{"formula": "Ra2ScPuO6", "sg": "Fm-3m", "xc": "r2SCAN+U", "electrons per atom (filled shells, O 2p)": 5.0, "band centre from the valence band top (filled shells, O 2p) [eV]": -1.97}
{"formula": "orthorhombic NH₄CsF₂", "sg": "Pnma, no. 62", "xc": "DFT (r2SCAN)", "electrons per atom (filled shells, Cs 5p)": 6.0, "band centre from the valence band top (filled shells, Cs 5p) [eV]": -4.90, "electrons per atom (filled shells, N 2p)": 4.3, "band centre from the valence band top (filled shells, N 2p) [eV]": -5.24, "electrons per atom (filled shells, H 1s)": 0.4, "band centre from the valence band top (filled shells, H 1s) [eV]": -5.57}
{"formula": "triclinic silver(I) disulfate", "sg": "P1̄, no. 2", "xc": "DFT (r2SCAN)", "electrons per atom (filled shells, Ag 4d)": 9.9, "band centre from the valence band top (filled shells, Ag 4d) [eV]": -1.08, "electrons per atom (filled shells, S 3p)": 1.1, "band centre from the valence band top (filled shells, S 3p) [eV]": -7.04, "electrons per atom (filled shells, O 2p)": 4.7, "band centre from the valence band top (filled shells, O 2p) [eV]": -4.28}
{"formula": "tetragonal LaBi₂O₄F", "sg": "P4/mmm, no. 123", "xc": "DFT (r2SCAN)", "electrons per atom (filled shells, Bi 6p)": 1.4, "band centre from the valence band top (filled shells, Bi 6p) [eV]": -3.08, "electrons per atom (filled shells, O 2p)": 4.9, "band centre from the valence band top (filled shells, O 2p) [eV]": -1.88, "electrons per atom (filled shells, F 2p)": 5.7, "band centre from the valence band top (filled shells, F 2p) [eV]": -1.34}